GdTl3 in Pm-3m, No. 221 by DFT (r2SCAN) → mean Bader charge (Gd) 1.42 e, mean Bader charge (Tl) -0.47 e
BaCuFeF7 in Cc, No. 9 by r2SCAN+U → mean Bader charge (Ba) 1.78 e, mean Bader charge (Cu) 1.44 e, mean Bader charge (Fe) 2.14 e, mean Bader charge (F) -0.76 e
FrFeVF6 in Imma by r2SCAN+U → mean Bader charge (Fr) 0.96 e, mean Bader charge (Fe) 1.62 e, mean Bader charge (V) 2.12 e, mean Bader charge (F) -0.78 e
NaMgAsTe3 in P2_1/m, No. 11 by r2SCAN+rVV10 → mean Bader charge (Na) 0.84 e, mean Bader charge (Mg) 1.60 e, mean Bader charge (As) 0.25 e, mean Bader charge (Te) -0.90 e
Pd6Sn2Te in P-62m by DFT (r2SCAN) → mean Bader charge (Pd) -0.27 e, mean Bader charge (Sn) 0.68 e, mean Bader charge (Te) 0.25 e
CeRhGe3 in I4mm by DFT (r2SCAN) → mean Bader charge (Ce) 1.55 e, mean Bader charge (Rh) -0.93 e, mean Bader charge (Ge) -0.21 e
AgV4S8 in C2/m, No. 12 by DFT (r2SCAN) → mean Bader charge (Ag) 0.56 e, mean Bader charge (V) 1.56 e, mean Bader charge (S) -0.85 e
C18H28Cl4N4O10S2Zn in P-1, No. 2 by r2SCAN+rVV10 → mean Bader charge (N) -1.31 e, mean Bader charge (H) 0.07 e, mean Bader charge (Zn) 1.48 e, mean Bader charge (C) 0.50 e, mean Bader charge (O) -1.34 e, mean Bader charge (S) 3.48 e
PdRe2O8 in P-3, No. 147 by r2SCAN+rVV10 → mean Bader charge (Pd) 1.31 e, mean Bader charge (Re) 2.93 e, mean Bader charge (O) -0.90 e
C15 DyAl2 by DFT (r2SCAN) → mean Bader charge (Dy) 1.24 e, mean Bader charge (Al) -0.62 e
BaNb4O6 in P4/mmm, No. 123 by DFT (r2SCAN) → mean Bader charge (Ba) 1.61 e, mean Bader charge (Nb) 1.58 e, mean Bader charge (O) -1.32 e
Na3Cd2Cl7 in Cmc2_1, No. 36 by DFT (r2SCAN) → mean Bader charge (Na) 0.89 e, mean Bader charge (Cd) 1.23 e, mean Bader charge (Cl) -0.73 e
Tl3AsS4 in Pnma, No. 62 by r2SCAN+rVV10 → mean Bader charge (Tl) 0.62 e, mean Bader charge (As) 1.17 e, mean Bader charge (S) -0.76 e
Mg2Ru5GaP2 in P4/mbm by DFT (r2SCAN) → mean Bader charge (Mg) 1.64 e, mean Bader charge (Ru) -0.57 e, mean Bader charge (Ga) 0.28 e, mean Bader charge (P) -0.35 e
YAm4O9 in Imm2, No. 44 by DFT (r2SCAN) → mean Bader charge (Y) 2.20 e, mean Bader charge (Am) 2.29 e, mean Bader charge (O) -1.26 e
BaGe3 in P6_3/mmc, No. 194 by DFT (r2SCAN) → mean Bader charge (Ba) 1.28 e, mean Bader charge (Ge) -0.43 e